When the band of the O-H stretch of OH bonded to Hf (the 3rd highest in wavenumber of 3 such; one mode per cell) at the reacting site before the step Hf-O-H* + SiH(NMe2)3 → Hf-O-SiH(NMe2)2* + HNMe2 (earlier: HfCl4 binds at O-H and loses Cl as HCl, then H2O replaces the grafted group's Cl with OH, releasing HCl (three times)) on α-cristobalite SiO2(101) slab bearing 4.9 single silanols (≡Si-OH) per square nanometer of surface (in-plane cell area of 1.6 nm²) is calculated with PBEsol (remark: such values missed their lab check in r2SCAN+rVV10), the harmonic frequency is 3709 cm-1.
We ran r2SCAN+rVV10 on the band of the symmetric N-H stretch of NH2 bonded to Si (one mode per cell) at the reacting site after the step Ru(dmbd)(CO)3 → Ru(dmbd)(CO)2* + CO (dmbd = 2,3-dimethylbutadiene) on β-Si3N4(0001) with surface densities of 6.0 nm⁻² for NH2 and 6.0 nm⁻² for NH (in-plane cell area of 1.5 nm²) (remark: such values missed their lab check in r2SCAN+rVV10; the product may have lower forms) and found that its harmonic frequency is 3475 cm-1, its 0→1 transition wavenumber (Morse oscillator estimate) is 3317 cm-1 and its harmonic vibrational frequency upon H-to-D isotopic substitution is 2513 cm-1.
We ran r2SCAN+rVV10 on the band of the Si-H stretch of SiH bonded to Ge and two Si (one mode per cell) at the reacting site after the step SiH2Cl2(g) → SiH2Cl* + Cl* (at two bonded surface atoms (bare Si and bare Ge)) on Si(110) with adsorbed H covering the rest of the surface (in-plane cell area of 1.3 nm²) (remark: the product may have lower forms) and found that its harmonic frequency is 2152 cm-1, its 0→1 transition wavenumber (Morse oscillator estimate) is 2073 cm-1 and its harmonic vibrational frequency upon H-to-D isotopic substitution is 1548 cm-1.